## Dy6MoO12 (R-3)
HSE06 results
remark: 4f levels left out
theoretical energy gap: 3.52 eV

## Cr5B2P (I4/mcm)
r2SCAN results
theoretical energy gap: 0.00 eV

## FeCrTeO6 (P-421m, #113)
r2SCAN results
theoretical energy gap: 1.09 eV

## Zn3BeSe4 (I-42m)
an optimally tuned hybrid with spin-orbit coupling results
theoretical energy gap: 3.51 eV

## TlBrF (Pm, #6)
HSE06 results
theoretical energy gap: 2.69 eV

## LiTlZnSe2 (P3m1)
G0W0 with spin-orbit coupling results
theoretical energy gap: 1.87 eV

## γ-SeO2 (Pmc21, #26)
HSE06 results
theoretical energy gap: 5.12 eV

## ZrRu6P4 (P-6m2, #187)
r2SCAN results
theoretical energy gap: 0.00 eV

## Cu2InAlSe3S (P1, #1)
HSE06 results
theoretical energy gap: 1.59 eV

## K3Al2(PO4)3 (Pna21)
HSE06 results
theoretical energy gap: 6.39 eV

## Cu2ZnSiS4 (Pmn21)
DD-r2SCANH with spin-orbit coupling results
theoretical energy gap: 2.86 eV
expt.: band gap 3.1 eV (wurtz-stannite, indirect, E parallel to c, extrapolated to 0 K)

## Al2TeSe4 (I4/m, #87)
HSE06 results
theoretical energy gap: 2.26 eV

## Ba2MnO3 (C2/c, #15)
HSE06 results
theoretical energy gap: 3.17 eV

## Hf5TiC5 (C2/m)
r2SCAN results
theoretical energy gap: 0.00 eV

## La3PbN (Pm-3m)
r2SCAN+rVV10 results
theoretical energy gap: 0.00 eV

## KCuS (Pnma, #62)
HSE06 results
theoretical energy gap: 3.07 eV